DFT results

PET-OMat-S (machine-learned potential) run on InPt2Ca2 (space group Immm) finished: min. optical phonon freq. at Γ (imag. as negative) = 62.13 cm^-1
EAM (force field) run on FeCo3Ni3 (space group Cm) finished: min. optical phonon freq. at Γ (imag. as negative) = 104.5 cm^-1
MACE-MPA-0 (machine-learned potential) run on Cu8Pd2CoMn (space group I4mm) finished: min. optical phonon freq. at Γ (imag. as negative) = 83.90 cm^-1
PET-OMAD-S (machine-learned potential) run on GaHg2CuSe4 (space group Cm) finished: min. optical phonon freq. at Γ (imag. as negative) = 14.39 cm^-1
PBEsol run on HgCd3S2Se2 (space group R3m) finished: min. optical phonon freq. at Γ (imag. as negative) = 24.19 cm^-1
MACE-MPA-0 (machine-learned potential) run on Pb2GeO4 (space group I4/mmm) finished: min. optical phonon freq. at Γ (imag. as negative) = -70.01 cm^-1
SevenNet-0 (machine-learned potential) run on AlCu2Pt3 (space group Cmmm) finished: min. optical phonon freq. at Γ (imag. as negative) = 49.56 cm^-1
PBEsol run on AgUSi (space group P63/mmc) finished: min. optical phonon freq. at Γ (imag. as negative) = 47.62 cm^-1
PBEsol run on Ni4PtFeMn4 (space group P4/m) finished: min. optical phonon freq. at Γ (imag. as negative) = 87.71 cm^-1
r2SCAN run on Ni4Rh (space group I4/mmm) finished: min. optical phonon freq. at Γ (imag. as negative) = 116.7 cm^-1
PBEsol run on Ag3Ti2 (space group I4/mmm) finished: min. optical phonon freq. at Γ (imag. as negative) = 91.40 cm^-1
HSE06 run on Sc4Sb2PTe (space group P4/mmm) finished: min. optical phonon freq. at Γ (imag. as negative) = 51.84 cm^-1
MACE-MPA-0 (machine-learned potential) run on Al2Rb2As2O (space group C2/m) finished: min. optical phonon freq. at Γ (imag. as negative) = 56.35 cm^-1
r2SCAN run on CdSiO3 (space group P21/c) finished: min. optical phonon freq. at Γ (imag. as negative) = 39.80 cm^-1
PBEsol run on NaCoBa2N (space group P4/mmm) finished: min. optical phonon freq. at Γ (imag. as negative) = 24.35 cm^-1
MACE-MPA-0 (machine-learned potential) run on VTi8 (space group I4/mmm) finished: min. optical phonon freq. at Γ (imag. as negative) = -96.36 cm^-1